Relaxed structures from a DFT study of these cases:
- an O vacancy with added H near the interface of orthorhombic Hf0.5Zr0.5O2(100) on amorphous SiO2
- an O vacancy near the interface of orthorhombic Hf0.5Zr0.5O2(100) on amorphous SiO2

They can include metastable forms and reference structures, such as a clean host or a free molecule. Learned potentials proposed many of the starting structures, and made any amorphous part.

A periodic cell (HHf25O173Si37Zr25, charge +3), relaxed in r2SCAN:
261
Lattice="11.3069 0 0 0.0483 11.343 0 0 0 25.8547" pbc="T T T"
O 0.656 1.107 0.021
O 2.969 5.969 0.026
O 5.061 7.606 0.149
O 9.774 7.929 0.088
O 6.738 1.076 0.237
O 7.354 8.876 0.165
O 11.251 10.138 0.189
O 9.339 1.907 0.28
O 0.467 6.761 0.262
O 2.546 10.812 0.266
O 4.92 4.153 0.363
Hf 3.623 9.12 0.827
Hf 1.232 4.956 0.894
Zr 9.156 4.145 0.979
Zr 2.374 1.462 1.302
Hf 5.969 2.841 1.321
Zr 4.621 5.829 1.314
Zr 6.742 10.629 1.307
Hf 10.368 0.534 1.414
Hf 8.186 7.4 1.355
Zr 11.322 8.439 1.411
O 6.587 6.202 1.842
O 8.7 10.8 1.783
H 4.311 1.788 1.857
O 10.995 3.898 1.907
O 1.958 8.703 1.916
O 7.635 3.389 2.428
O 5.102 10.171 2.396
O 0.676 1.098 2.508
O 2.08 3.194 2.489
O 2.89 5.543 2.478
O 8.88 5.628 2.584
O 4.187 7.804 2.578
O 9.702 7.986 2.612
O 6.354 1.132 2.759
O 7.327 8.829 2.836
O 10.95 10.206 2.762
O 2.839 0.092 2.898
O 5.197 4.178 2.935
O 0.571 6.638 2.897
O 9.692 1.73 3.063
Zr 0.168 2.889 3.65
Zr 2.403 7.415 3.617
Zr 7.033 5.173 3.66
Zr 4.636 0.598 3.775
Zr 9.174 9.747 3.756
Hf 5.595 8.631 3.941
Hf 7.908 1.872 4.033
Hf 3.38 4.133 3.994
Hf 1.177 10.963 4.024
Hf 10.226 6.393 4.051
O 10.332 4.343 4.534
O 5.811 6.606 4.452
O 1.315 8.932 4.53
O 8.023 11.181 4.525
O 3.617 2.143 4.556
O 7.254 3.605 5.049
O 2.741 5.872 5.042
O 5.04 10.38 5.04
O 0.486 1.33 5.064
O 9.544 8.154 5.087
O 1.643 3.609 5.221
O 8.422 5.89 5.23
O 3.907 8.149 5.235
O 10.681 10.448 5.295
O 6.151 1.335 5.384
O 6.966 8.872 5.616
O 2.533 11.182 5.646
O 9.164 2.084 5.735
O 4.676 4.349 5.7
O 0.19 6.609 5.698
Zr 2.301 1.882 6.313
Zr 9.074 4.141 6.324
Zr 4.555 6.402 6.278
Zr 0.048 8.697 6.296
Zr 6.84 10.932 6.337
Hf 10.34 0.705 6.649
Hf 1.328 5.194 6.647
Hf 8.086 7.488 6.618
Hf 3.613 9.736 6.638
Hf 5.807 2.952 6.678
O 6.403 6.305 7.113
O 1.898 8.641 7.146
O 4.11 1.816 7.241
O 10.923 4.041 7.17
O 8.665 10.899 7.179
O 0.821 1.181 7.613
O 7.589 3.486 7.715
O 3.104 5.729 7.651
O 9.868 8.01 7.655
O 5.375 10.286 7.687
O 11.012 10.275 7.846
O 1.969 3.46 7.944
O 8.756 5.745 7.852
O 4.252 8.038 7.864
O 6.501 1.207 8.006
O 0.727 6.327 8.33
O 7.478 8.647 8.314
O 9.744 1.819 8.423
O 5.21 4.035 8.42
O 3.039 10.884 8.36
Zr 6.92 5.274 8.933
Zr 2.484 7.467 8.886
Zr 9.199 9.795 8.91
Zr 4.73 0.69 9.005
Zr 0.164 2.949 8.976
Hf 10.197 6.475 9.196
Hf 1.2 10.896 9.158
Hf 5.671 8.758 9.311
Hf 7.907 1.979 9.368
Hf 3.408 4.077 9.374
O 5.681 6.681 9.689
O 1.2 8.823 9.667
O 10.31 4.422 9.843
O 3.515 2.024 10.016
O 8.257 11.323 9.978
O 0.598 1.276 10.132
O 9.594 8.21 10.244
O 2.718 5.864 10.252
O 5.073 10.498 10.336
O 7.286 3.75 10.412
O 8.4 6.027 10.409
O 10.695 10.438 10.378
O 3.862 8.252 10.55
O 1.59 3.589 10.648
O 6.171 1.494 10.654
O 7.01 9.003 10.945
O 0.028 6.624 11.023
O 4.658 4.35 11.062
O 2.232 10.902 11.09
O 9.146 2.252 11.154
Zr 2.158 1.605 11.549
Zr 9.021 4.326 11.521
Zr 4.444 6.444 11.472
Zr 0.114 8.743 11.457
Hf 10 0.477 11.692
Zr 6.752 11.014 11.72
Hf 8.233 7.599 11.84
Hf 1.207 5.3 11.868
Hf 5.889 3.085 12.142
O 6.383 6.428 12.163
Hf 3.44 9.633 12.219
O 1.884 8.335 12.275
O 10.855 4.033 12.536
O 0.256 1.518 12.638
O 8.479 11.158 12.62
O 2.984 5.85 12.84
O 9.883 8.225 12.883
O 3.47 0.922 12.955
O 8.775 5.861 13.003
O 10.978 10.357 12.955
O 5.207 10.399 13.142
O 6.078 1.301 13.166
O 7.436 3.865 13.235
O 4.615 7.795 13.18
O 1.875 3.291 13.3
Si 0.254 2.908 13.45
O 7.279 8.364 13.522
O 4.492 3.412 13.577
Si 6.102 7.293 13.582
Si 4.801 0.517 13.822
O 0.789 5.909 13.792
Si 10.333 9.305 14.036
O 2.652 9.857 14.084
Si 7.821 5.199 14.169
Si 2.277 6.142 14.348
Si 3.142 3.506 14.425
O 6.511 6.095 14.634
O 0.315 8.719 14.801
O 10.989 2.705 14.892
O 9.21 9.612 15.145
O 2.88 4.899 15.191
O 2.561 7.467 15.195
Si 1.878 8.936 15.169
O 4.722 0.646 15.438
O 2.843 2.34 15.502
O 8.719 4.978 15.48
O 0.366 0.295 15.956
Si 11.052 1.761 16.21
Si 4.07 1.801 16.415
O 9.566 7.342 16.433
O 9.515 1.544 16.641
O 5.051 3.098 16.571
Si 9.256 8.929 16.637
Si 9.442 5.755 16.723
O 1.833 9.596 16.657
O 10.834 5.002 17.062
Si 0.579 10.515 17.14
O 0.566 2.616 17.304
O 7.495 3.01 17.39
O 7.836 9.114 17.426
O 10.504 9.67 17.382
Si 6.027 3.509 17.8
O 3.631 1.352 17.912
Si 8.726 2.136 17.92
Si 11.121 3.794 18.125
O 8.625 5.547 18.08
O 6.075 5.093 18.161
O 0.839 -0.001 18.498
O 9.771 3.092 18.724
O 8.159 0.897 18.772
Si 7.144 8.874 18.897
Si 7.33 5.754 18.986
O 5.537 2.662 19.09
O 5.539 9.08 19.168
O 0.746 4.29 19.32
O 7.319 7.325 19.283
Si 4.215 1.778 19.388
O 1.439 6.839 19.672
O 7.918 9.861 19.916
O 0.645 9.306 19.965
Si 0.398 10.889 19.975
Si 8.584 11.322 20.041
O 4.614 0.45 20.196
O 10.164 11.202 20.191
O 3.278 2.598 20.445
O 7.487 4.969 20.382
Si 1.218 5.391 20.367
O 3.172 8.726 20.426
Si 1.647 8.198 20.526
Si 4.782 8.774 20.586
O 2.618 5.013 21.056
O 1.147 0.295 21.156
O 8.017 0.73 21.35
O 5.099 4.288 21.264
O 5.295 7.39 21.271
Si 3.59 3.821 21.49
O 0.145 5.558 21.583
Si 6.633 4.524 21.672
O 5.182 9.874 21.718
Si 4.714 0.079 21.772
O 1.123 7.946 22.055
O 7.289 3.174 22.241
Si 7.264 1.584 22.447
O 3.332 0.23 22.572
Si 1.749 0.47 22.623
O 5.752 1.032 22.566
O 6.61 5.705 22.79
Si 0.467 6.628 22.754
Si 5.578 6.949 22.799
O 3.43 3.514 23.088
O 1.475 1.929 23.275
O 4.183 6.592 23.531
O 1.652 6.138 23.738
O 10.456 6.807 23.672
O 6.269 8.155 23.668
O 1.164 10.768 23.713
O 8.079 1.342 23.837
Si 2.515 2.777 24.198
Si 2.901 6.834 24.484
O 2.751 8.361 25.016
Si 10.267 6.446 25.244
Si 5.992 8.642 25.152
O 3.324 1.898 25.318
Si 7.934 1.891 25.311
O 1.726 3.669 25.329
Si 1.128 10.968 25.297
O 10.709 4.799 25.511
O 5.275 10.055 25.567
O 7.452 3.404 25.669
O 8.685 5.887 25.803

A periodic cell (HHf25O173Si37Zr25, charge +3), relaxed in r2SCAN:
261
Lattice="11.3069 0 0 0.0483 11.343 0 0 0 25.8547" pbc="T T T"
O 9.684 7.984 0.002
O 11.169 10.287 0.049
O 2.867 6.005 0.112
O 6.711 1.082 0.183
O 4.933 7.665 0.236
O 7.257 8.845 0.249
O 9.291 1.904 0.285
O 0.354 6.802 0.304
O 2.446 10.941 0.336
O 4.816 4.095 0.425
Zr 9.133 4.122 0.949
Zr 2.313 1.85 0.969
Hf 1.107 5.013 0.982
Hf 3.559 9.313 1.069
Zr 11.283 8.616 1.199
Hf 5.96 2.815 1.346
Zr 4.632 5.847 1.287
Zr 6.808 10.68 1.262
Hf 10.419 0.614 1.442
Hf 8.217 7.385 1.387
O 8.757 10.768 1.747
H 4.227 1.662 1.761
O 10.941 3.688 1.826
O 6.589 6.168 1.832
O 1.859 8.477 1.875
O 7.689 3.325 2.428
O 2.054 3.364 2.436
O 5.307 10.103 2.427
O 0.889 1.087 2.456
O 3.15 5.581 2.612
O 8.893 5.605 2.573
O 9.89 7.931 2.553
O 6.333 1.113 2.726
O 4.148 7.92 2.663
O 11.005 10.238 2.691
O 0.682 6.138 2.913
O 5.274 4.033 2.983
O 7.465 8.656 2.953
O 2.999 10.819 2.957
O 9.755 1.63 3.111
Zr 0.235 2.854 3.639
Zr 2.414 7.332 3.634
Zr 4.595 0.469 3.72
Zr 7.058 5.116 3.654
Zr 9.244 9.693 3.73
Hf 7.915 1.81 4.026
Hf 3.43 4.089 4.009
Hf 10.29 6.308 4.015
Hf 5.652 8.571 3.972
Hf 1.24 10.891 3.977
O 3.51 2.005 4.417
O 5.807 6.525 4.45
O 10.324 4.247 4.511
O 1.252 8.819 4.489
O 8.025 11.098 4.485
O 0.503 1.278 5.032
O 7.276 3.553 5.055
O 2.752 5.813 5.102
O 9.56 8.093 5.055
O 5.055 10.324 5.059
O 1.676 3.553 5.221
O 8.461 5.829 5.215
O 3.933 8.08 5.271
O 10.695 10.39 5.268
O 6.163 1.283 5.352
O 9.149 2.009 5.741
O 4.675 4.25 5.709
O 0.196 6.537 5.695
O 6.957 8.809 5.676
O 2.512 11.098 5.671
Zr 2.307 1.81 6.293
Zr 9.094 4.081 6.307
Zr 4.569 6.342 6.293
Zr 0.058 8.64 6.274
Zr 6.851 10.886 6.32
Hf 10.36 0.644 6.619
Hf 1.356 5.136 6.649
Hf 8.118 7.422 6.6
Hf 3.637 9.677 6.64
Hf 5.846 2.883 6.676
O 6.428 6.233 7.102
O 1.911 8.576 7.134
O 4.13 1.739 7.196
O 10.942 3.977 7.155
O 8.68 10.838 7.159
O 0.833 1.131 7.6
O 9.886 7.959 7.644
O 7.618 3.434 7.722
O 3.133 5.662 7.682
O 5.402 10.234 7.702
O 8.78 5.691 7.846
O 11.029 10.224 7.832
O 1.987 3.401 7.936
O 4.268 7.983 7.875
O 6.516 1.16 7.993
O 0.745 6.275 8.329
O 7.505 8.574 8.333
O 9.761 1.76 8.416
O 5.233 3.97 8.417
O 3.056 10.828 8.365
Zr 6.94 5.226 8.923
Zr 2.492 7.424 8.881
Zr 9.209 9.752 8.893
Zr 4.741 0.641 8.995
Zr 0.172 2.904 8.96
Hf 1.212 10.859 9.145
Hf 10.213 6.433 9.188
Hf 5.694 8.713 9.305
Hf 7.926 1.935 9.359
Hf 3.422 4.044 9.353
O 5.698 6.634 9.682
O 1.22 8.789 9.672
O 10.328 4.384 9.837
O 3.528 1.981 9.991
O 8.261 11.276 9.963
O 0.605 1.236 10.128
O 9.612 8.172 10.24
O 2.729 5.827 10.253
O 7.3 3.711 10.416
O 8.418 5.989 10.403
O 10.707 10.401 10.369
O 5.067 10.454 10.357
O 3.873 8.209 10.544
O 6.186 1.453 10.645
O 1.607 3.549 10.632
O 7.02 8.971 10.948
O 0.053 6.599 11.019
O 9.164 2.217 11.144
O 4.668 4.312 11.053
O 2.258 10.882 11.076
Zr 2.177 1.58 11.532
Zr 9.035 4.293 11.517
Zr 4.463 6.403 11.461
Zr 0.117 8.716 11.453
Hf 10.03 0.452 11.682
Zr 6.773 10.986 11.719
Hf 8.246 7.564 11.829
Hf 1.226 5.263 11.852
Hf 5.91 3.058 12.132
O 6.399 6.399 12.157
Hf 3.492 9.616 12.168
O 1.91 8.341 12.278
O 10.87 4.005 12.521
O 0.278 1.493 12.64
O 8.502 11.136 12.608
O 2.993 5.839 12.828
O 3.491 0.92 12.949
O 9.884 8.207 12.879
O 10.991 10.33 12.949
O 8.79 5.834 12.999
O 6.103 1.282 13.161
O 7.451 3.842 13.236
O 4.631 7.778 13.16
O 5.215 10.387 13.155
O 1.893 3.285 13.28
Si 0.275 2.889 13.441
O 7.291 8.341 13.512
O 4.514 3.402 13.57
Si 6.113 7.272 13.571
Si 4.818 0.515 13.823
O 0.797 5.896 13.771
Si 10.326 9.29 14.032
O 2.63 9.831 14.028
Si 7.829 5.181 14.167
Si 2.281 6.133 14.332
Si 3.157 3.504 14.408
O 6.513 6.075 14.624
O 0.305 8.695 14.797
O 11.015 2.719 14.887
Si 1.869 8.922 15.142
O 9.207 9.619 15.14
O 2.892 4.895 15.175
O 2.563 7.46 15.179
O 4.742 0.672 15.437
O 2.848 2.343 15.487
O 8.714 4.99 15.491
O 0.358 0.313 15.951
Si 11.049 1.78 16.209
Si 4.083 1.835 16.406
O 9.539 7.363 16.438
O 9.502 1.577 16.616
O 5.04 3.153 16.555
Si 9.246 8.952 16.643
O 1.841 9.613 16.615
Si 9.428 5.777 16.735
O 10.822 5.022 17.061
Si 0.588 10.524 17.122
O 0.55 2.631 17.317
O 7.486 3.079 17.337
O 7.833 9.161 17.444
O 10.515 9.678 17.37
Si 6.026 3.578 17.775
O 3.643 1.401 17.905
Si 8.694 2.178 17.879
Si 11.098 3.815 18.127
O 8.628 5.586 18.107
O 6.084 5.156 18.168
O 0.925 11.334 18.481
O 8.079 0.949 18.711
O 9.74 3.112 18.708
Si 7.118 8.929 18.913
Si 7.332 5.813 19.011
O 5.545 2.736 19.069
O 5.505 9.096 19.188
O 0.706 4.325 19.328
O 7.322 7.386 19.301
Si 4.233 1.843 19.373
O 1.325 6.907 19.676
O 7.861 9.948 19.925
Si 8.493 0.065 19.993
Si 0.366 10.963 19.956
O 0.587 9.383 20.057
O 10.125 11.291 20.072
O 4.668 0.517 20.161
O 3.289 2.657 20.434
O 7.483 5.065 20.429
Si 1.183 5.442 20.357
O 3.118 8.748 20.418
Si 1.584 8.245 20.556
Si 4.727 8.809 20.602
O 2.63 5.105 20.968
O 1.066 0.44 21.121
O 5.093 4.364 21.221
O 8.029 0.861 21.297
O 5.226 7.442 21.33
Si 3.582 3.915 21.446
O 0.166 5.545 21.624
Si 4.709 0.149 21.74
Si 6.602 4.611 21.698
O 5.111 9.928 21.719
O 1.095 7.954 22.087
O 7.247 3.256 22.272
Si 7.258 1.659 22.425
O 3.303 0.378 22.464
O 5.763 1.067 22.55
Si 1.726 0.626 22.562
O 6.515 5.763 22.846
Si 0.446 6.635 22.787
Si 5.491 7.018 22.868
O 3.407 3.687 23.061
O 1.457 2.092 23.209
O 4.097 6.695 23.627
O 10.404 6.784 23.664
O 6.18 8.213 23.748
O 1.198 10.905 23.665
O 8.088 1.397 23.803
O 1.602 6.201 23.828
Si 2.553 2.86 24.15
Si 2.82 6.935 24.604
O 3.389 1.803 25.068
Si 10.2 6.45 25.241
O 2.646 8.451 25.17
Si 5.875 8.675 25.24
Si 1.115 11.097 25.244
Si 7.91 1.911 25.285
O 1.854 3.574 25.505
O 10.711 4.813 25.538
O 5.201 10.105 25.639
O 7.409 3.415 25.668
O 0.589 1.238 25.782
O 8.658 5.889 25.803

A periodic cell (HHf25O173Si37Zr25, charge -1), relaxed in r2SCAN:
261
Lattice="11.3069 0 0 0.0483 11.343 0 0 0 25.8547" pbc="T T T"
O 0.745 1.114 0.036
O 2.988 5.923 0.009
O 6.919 0.981 0.099
O 5.03 7.613 0.144
O 9.79 7.93 0.078
O 9.458 1.87 0.187
O 7.341 8.874 0.152
O 11.29 10.137 0.205
O 0.442 6.68 0.303
O 2.609 10.82 0.275
O 5.139 4.266 0.373
Zr 9.072 4.144 0.898
Hf 1.215 4.844 0.891
Hf 3.614 9.103 0.852
Hf 5.762 2.552 1.019
Hf 8.165 7.424 1.339
Zr 6.678 10.661 1.315
Hf 10.392 0.508 1.4
Zr 2.499 1.473 1.371
Zr 4.595 5.839 1.358
Zr 11.308 8.386 1.419
H 5.088 0.657 1.48
O 8.697 10.817 1.775
O 10.875 3.923 1.882
O 6.558 6.347 1.881
O 1.949 8.686 1.91
O 4.171 2.448 2.334
O 7.342 3.278 2.304
O 2.72 5.489 2.402
O 5.063 10.028 2.43
O 0.668 1.066 2.518
O 1.828 3.217 2.538
O 8.819 5.572 2.575
O 4.154 7.717 2.625
O 9.659 7.97 2.606
O 10.931 10.175 2.763
O 2.825 0.071 2.903
O 0.503 6.705 2.933
O 7.324 8.875 2.861
O 9.63 1.765 2.991
O 5.06 4.705 3.124
Zr 4.688 0.675 3.584
Zr 0.066 2.875 3.622
Zr 6.953 5.218 3.623
Zr 2.362 7.357 3.613
Zr 9.12 9.763 3.717
Hf 7.811 1.914 3.903
Hf 3.336 3.978 3.868
Hf 10.159 6.387 4.037
Hf 5.57 8.66 3.962
Hf 1.151 10.954 4.023
O 10.301 4.356 4.544
O 1.296 8.918 4.527
O 7.992 11.229 4.48
O 5.938 6.721 4.598
O 3.517 2.043 4.671
O 7.238 3.628 4.997
O 2.736 5.837 5.01
O 4.98 10.431 5.018
O 0.422 1.326 5.06
O 9.506 8.152 5.07
O 6.093 1.396 5.244
O 1.596 3.601 5.241
O 3.883 8.143 5.244
O 8.409 5.887 5.256
O 10.639 10.442 5.283
O 6.971 8.966 5.633
O 9.11 2.085 5.699
O 4.631 4.32 5.721
O 0.162 6.603 5.69
O 2.392 11.132 5.721
Zr 4.528 6.37 6.229
Zr 2.263 1.873 6.299
Zr 9.043 4.128 6.289
Zr 11.334 8.693 6.258
Zr 6.79 10.992 6.256
Hf 10.29 0.707 6.607
Hf 5.769 2.957 6.639
Hf 1.313 5.184 6.605
Hf 8.031 7.496 6.577
Hf 3.591 9.743 6.598
O 6.36 6.308 7.147
O 1.872 8.621 7.136
O 10.893 4.041 7.168
O 8.614 10.903 7.16
O 4.09 1.82 7.256
O 0.75 1.184 7.625
O 3.076 5.724 7.65
O 9.825 8.011 7.628
O 5.353 10.3 7.647
O 7.547 3.497 7.699
O 10.976 10.27 7.829
O 8.723 5.746 7.853
O 4.224 8.046 7.867
O 6.486 1.218 7.952
O 1.942 3.454 7.952
O 0.7 6.325 8.328
O 7.453 8.623 8.323
O 9.698 1.833 8.409
O 5.187 4.03 8.431
O 3.013 10.886 8.376
Zr 6.896 5.285 8.913
Zr 2.455 7.479 8.859
Zr 9.16 9.796 8.873
Zr 4.707 0.695 8.961
Zr 0.134 2.945 8.951
Hf 1.16 10.896 9.13
Hf 10.163 6.486 9.161
Hf 7.875 1.989 9.338
Hf 5.643 8.763 9.284
Hf 3.379 4.09 9.351
O 1.174 8.835 9.644
O 5.655 6.676 9.704
O 10.272 4.422 9.824
O 3.489 2.025 10.011
O 8.221 11.337 9.953
O 0.579 1.272 10.134
O 9.569 8.218 10.228
O 2.7 5.877 10.254
O 5.111 10.513 10.266
O 7.266 3.759 10.419
O 8.374 6.04 10.411
O 10.661 10.447 10.361
O 6.143 1.516 10.634
O 1.557 3.605 10.645
O 3.852 8.263 10.57
O 6.988 9.003 10.948
O 11.286 6.613 11.009
O 9.134 2.263 11.138
O 4.624 4.344 11.071
O 2.216 10.89 11.136
Zr 0.114 8.733 11.43
Zr 2.15 1.603 11.526
Zr 9.018 4.338 11.491
Zr 4.434 6.46 11.461
Hf 9.98 0.482 11.674
Zr 6.719 11.014 11.676
Hf 8.217 7.621 11.836
Hf 1.202 5.335 11.851
Hf 5.883 3.101 12.118
O 6.372 6.421 12.172
O 1.798 8.29 12.305
Hf 3.328 9.565 12.302
O 10.848 4.05 12.531
O 0.24 1.541 12.64
O 8.45 11.165 12.588
O 2.975 5.867 12.844
O 9.886 8.241 12.884
O 3.446 1.034 12.989
O 8.775 5.868 13.001
O 10.972 10.394 12.951
O 5.148 10.429 13.093
O 6.059 1.316 13.153
O 7.442 3.86 13.238
O 4.606 7.784 13.212
O 1.903 3.316 13.279
Si 0.284 2.94 13.422
O 7.28 8.344 13.541
O 4.538 3.474 13.615
Si 6.101 7.287 13.586
Si 4.771 0.538 13.796
O 0.771 5.9 13.795
Si 10.349 9.33 14.015
Si 7.82 5.2 14.152
O 2.707 9.909 14.194
Si 2.253 6.168 14.337
Si 3.16 3.549 14.409
O 6.508 6.078 14.641
O 0.311 8.779 14.837
O 11.123 2.76 14.907
O 9.222 9.623 15.138
O 2.87 4.929 15.191
O 2.522 7.482 15.216
Si 1.882 8.977 15.202
O 4.731 0.668 15.43
O 2.878 2.399 15.525
O 8.725 4.984 15.476
O 0.422 0.319 16.015
Si 11.155 1.809 16.207
Si 4.098 1.821 16.414
O 9.585 7.341 16.461
O 9.594 1.649 16.582
O 5.114 3.086 16.613
Si 9.27 8.934 16.615
Si 9.461 5.748 16.714
O 1.804 9.577 16.735
O 10.863 5.004 17.058
Si 0.572 10.524 17.197
O 0.648 2.647 17.334
O 7.833 9.105 17.386
O 10.477 9.698 17.41
O 7.548 2.96 17.467
Si 6.08 3.471 17.849
O 3.657 1.381 17.929
Si 8.832 2.124 17.915
Si 11.18 3.821 18.138
O 8.667 5.493 18.081
O 6.127 5.054 18.214
O 0.776 0.03 18.566
O 8.389 0.79 18.688
O 9.85 3.083 18.75
Si 7.189 8.841 18.865
Si 7.394 5.728 19.01
O 5.59 2.614 19.133
O 5.581 9.01 19.142
O 0.791 4.346 19.331
O 7.401 7.304 19.265
Si 4.253 1.748 19.421
O 1.596 6.832 19.765
O 7.974 9.823 19.878
O 0.796 9.33 20.001
Si 8.663 11.27 20.027
Si 0.459 10.896 20.076
O 4.642 0.386 20.176
O 7.549 4.985 20.427
Si 1.27 5.389 20.439
O 10.211 11.103 20.377
O 3.368 2.545 20.54
O 3.275 8.732 20.536
Si 1.745 8.204 20.618
Si 4.891 8.725 20.602
O 1.204 0.348 21.236
O 7.948 0.768 21.202
O 5.133 4.324 21.22
O 2.602 4.9 21.18
O 5.381 7.338 21.277
Si 3.669 3.782 21.59
O 0.147 5.602 21.589
Si 6.656 4.53 21.694
O 5.416 9.843 21.656
Si 4.854 11.342 21.75
O 1.141 7.96 22.107
O 7.291 3.158 22.226
Si 7.296 1.566 22.407
O 5.777 1.017 22.548
O 3.467 11.296 22.535
Si 1.889 0.409 22.703
O 6.61 5.673 22.84
Si 0.471 6.637 22.808
Si 5.582 6.926 22.839
O 3.668 3.513 23.197
O 1.863 1.849 23.418
O 4.152 6.609 23.497
O 8.206 1.273 23.71
O 10.453 6.812 23.696
O 6.265 8.139 23.683
O 1.199 10.752 23.749
O 1.657 6.108 23.751
Si 2.862 2.727 24.396
Si 2.896 6.822 24.523
O 2.723 8.355 25.015
Si 8.082 1.844 25.202
Si 5.973 8.644 25.17
Si 10.248 6.407 25.28
Si 1.181 10.971 25.347
O 10.633 4.75 25.449
O 3.791 1.898 25.461
O 7.546 3.336 25.458
O 1.939 3.521 25.481
O 5.242 10.049 25.541
O 8.626 5.922 25.792
